First-principles data

Q: What does DFT-r2SCAN give for HfZr9In2 in P4/mmm?
A: The E_f is -0.18 eV per atom.

Q: What does TASK give for chalcopyrite CuBSe2 in I-42d?
A: The calculated bandgap energy is 2.13 eV.

Q: What does DFT-HSE06 give for Gd8CoAl7O24 in P-1?
A: The D_calc is 7.58 g/cc and the signed distance to the hull of all other phases (positive above) is 2 meV per atom.

Q: What does r2SCAN+rVV10 give for I-Cu2WS4 in I-42m?
A: The E_f(V_S) at the surface is 3.26 eV.

Q: What does PET-MAD, by classical dynamics give for HfZr5N5 in C2/m (temperature: 1600)?
A: The average linear CTE (300–1600 K, MD with a universal MLIP) is 8.2 ×10⁻⁶ K⁻¹.

Q: What does DFT-r2SCAN give for Pd3Se2 in Cmcm?
A: The E_f is -0.25 eV per atom.

Task: estimate the DFT-r2SCAN result for Fe5Co2 in C2/m.
Answer: E_f -0.14 eV per atom

Q: What does DFT-r2SCAN give for post-perovskite CaRhO3 (remark: the magnetic order is undecided)?
A: The magnetic moment is 0.20 Bohr magnetons per atom.